Calculated properties

- β-tetraphosphorus pentasulfide, +1.8% shear strain between [100] and [010]: r2SCAN+D3(BJ) elastic strain energy 0.242 meV/atom, τ_shear 0.190 GPa
- In2NSb (Cm), -1.2% uniaxial strain along [100]: PBEsol elastic strain energy 1.010 meV/atom, axial stress under uniaxial loading (tensile positive) -1.005 GPa
- Co₃Cu₃La₂ (Pmmm, No. 47), +2.4% biaxial strain in the (001) plane: PET-OMat-S (machine-learned potential) elastic strain energy 6.892 meV/atom, average in-plane stress (σxx + σyy)/2 (tensile > 0) 2.656 GPa
- GeO₈Sn₃ (C2/m, No. 12), +3% biaxial strain in the (001) plane: rigid-ion Morse (force field) elastic strain energy 21.62 meV/atom, average in-plane stress (σxx + σyy)/2 (tensile > 0) 9.900 GPa
- GeNi₄Si₃ (Pm, No. 6), +1.5% uniaxial strain along [001]: MACE-MPA-0 (machine-learned potential) elastic strain energy 1.071 meV/atom, axial stress under uniaxial loading (tensile positive) 1.855 GPa
- PbSe (lead(II) selenide), 2D sheet, -0.5% uniaxial strain in its plane, at right angles to a shortest lattice vector: PET-OMat-S (machine-learned potential) elastic strain energy 0.119 meV/atom, 2D uniaxial stress σ (positive in tension) -0.153 N/m
- HfZr2TiO8 (Pm), +1% uniaxial strain along [001], other dimensions held: PET-MAD-S 1.6 (machine-learned potential) elastic strain energy 0.802 meV/atom, axial stress under uniaxial loading (tensile positive) 1.304 GPa
- Mg₃O₄Zn (C2/m, No. 12), -1.2% biaxial strain in the (001) plane: vdW-DF-C09 elastic strain energy 3.336 meV/atom, average in-plane stress (σxx + σyy)/2 (tensile > 0) -4.655 GPa
- HfO₅W (Pm, No. 6), -1.5% biaxial strain in the (100) plane: PBE elastic strain energy 4.788 meV/atom, average in-plane stress (σxx + σyy)/2 (tensile > 0) -3.384 GPa
- BaPt5 (P6/mmm), -0.5% biaxial strain in the (11-20) plane: PET-MAD-S 1.6 (machine-learned potential) elastic strain energy 0.858 meV/atom, average in-plane stress (σxx + σyy)/2 (tensile > 0) -1.405 GPa
- Ga₂InP₃ (Imm2, No. 44), -1% biaxial strain in the (001) plane: GFN1-xTB (tight binding) elastic strain energy 1.511 meV/atom, average in-plane stress (σxx + σyy)/2 (tensile > 0) -1.054 GPa
- M'-type yttrium tantalate, +3% biaxial strain in the (100) plane, other dimensions held: MACE-MPA-0 (machine-learned potential) elastic strain energy 17.59 meV/atom, average in-plane stress (σxx + σyy)/2 (tensile > 0) 6.605 GPa
- GeO₄Si (P4̄2₁m, No. 113), +2% biaxial strain in the (001) plane, other dimensions held: CHGNet 0.3.0 (machine-learned potential) elastic strain energy 10.07 meV/atom, average in-plane stress (σxx + σyy)/2 (tensile > 0) 8.364 GPa
- rutile hafnium dioxide, +1.2% uniaxial strain along [100]: PBEsol elastic strain energy 0.703 meV/atom, axial stress under uniaxial loading (tensile positive) 1.656 GPa
- N₆NbTa₅ (Imm2, No. 44), -0.8% biaxial strain in the (001) plane: PET-OMat-S (machine-learned potential) elastic strain energy 2.819 meV/atom, average in-plane stress (σxx + σyy)/2 (tensile > 0) -4.923 GPa
- Ge₃O₈Sn (Cmmm, No. 65), +1.2% uniaxial strain along [010]: PET-OMat-S (machine-learned potential) elastic strain energy 1.568 meV/atom, axial stress under uniaxial loading (tensile positive) 3.974 GPa
- GaIn₃Te₄, 2D sheet, +3% biaxial strain in its plane: PET-OMat-S (machine-learned potential) elastic strain energy 11.91 meV/atom, average in-plane stress (tensile positive) 1.456 N/m
- NaCl-type lithium hydride, +2% biaxial strain in the (001) plane: rev-vdW-DF2 elastic strain energy 1.289 meV/atom, average in-plane stress (σxx + σyy)/2 (tensile > 0) 1.644 GPa
- Ba2TiSnO6 (P4/mmm), +4.5% uniaxial strain along [110]: LAK elastic strain energy 21.17 meV/atom, axial stress under uniaxial loading (tensile positive) 11.13 GPa
- CaO₆PbTi₂ (Pmm2, No. 25), -2.25% uniaxial strain along [010]: PBEsol elastic strain energy 2.655 meV/atom, axial stress under uniaxial loading (tensile positive) -3.006 GPa
- Cd₃Se₅Zn₂ (R3m, No. 160), +1.5% biaxial strain in the (11-20) plane, other dimensions held: Stillinger-Weber (force field) elastic strain energy 4.677 meV/atom, average in-plane stress (σxx + σyy)/2 (tensile > 0) 1.935 GPa
- VSnS4 (P3m1), -0.75% biaxial strain in the (0001) plane: PET-OMat-S+D3(BJ) (machine-learned potential) elastic strain energy 1.003 meV/atom, average in-plane stress (σxx + σyy)/2 (tensile > 0) -1.079 GPa
- pilsenite (Bi₄Te₃), +3% biaxial strain in the (0001) plane: GFN1-xTB (tight binding) elastic strain energy 9.173 meV/atom, average in-plane stress (σxx + σyy)/2 (tensile > 0) 1.572 GPa
- Ni3Pb2S2 (R-3m), -1% biaxial strain in the (0001) plane: r2SCAN elastic strain energy 1.357 meV/atom, average in-plane stress (σxx + σyy)/2 (tensile > 0) -1.116 GPa